{"formula": "Y3AlO6", "sg": "#36", "case": "(110) slab", "xc": "band alignment in G0W0 (on r2SCAN's bands)", "E_vac − E_VBM (G0W0, lowest-energy surface) [eV]": 6.81, "G0W0 electron affinity [eV]": 0.04}
{"formula": "CaNi2Si", "sg": "#194", "xc": "r2SCAN+rVV10", "formation energy per atom [eV/atom]": -0.5}
{"formula": "chalcopyrite MgGeAs2", "xc": "r2SCAN+rVV10", "area fraction of {001} facets in the Wulff shape [%]": 0.0}
{"formula": "Y3BiO6", "sg": "R-3", "case": "Ag on Y's site", "xc": "the study of a defect (r2SCAN, against HSE06's band edges)", "defect formation enthalpy at mid-gap E_F under the growth conditions most favourable to the defect [eV]": -1.15}
{"formula": "LaTe2", "sg": "#12", "xc": "DFT-r2SCAN", "formation energy per atom [eV/atom]": -1.5}
{"formula": "InSbTe4", "sg": "#12", "xc": "r2SCAN+rVV10", "elongation of the equilibrium crystal shape": 1.04, "Wulff shape flatness": 1.47, "largest {hkl} Wulff area fraction [%]": 27, "Wulff-shape surface energy Σγ_hkl A_hkl/ΣA_hkl [J/m²]": 0.26, "energy of formation for a particle 5 nanometres in size [eV/atom]": -0.077, "sphericity (Wulff construction)": 0.90}
{"formula": "MgZr6Sn", "sg": "#187", "case": "dilute Ge impurity", "xc": "DFT-r2SCAN", "solution energy of Ge [eV]": -1.50, "enthalpy of solution of Ge at saturation [eV]": 1.11, "lattice volume change per dissolved germanium atom [Å3]": -8.4}
{"formula": "Fe6CoGe", "sg": "R-3m", "case": "elements: metals", "xc": "DFT-r2SCAN", "lowest energy change on exchanging the positions of two dissimilar atoms [eV]": 0.00}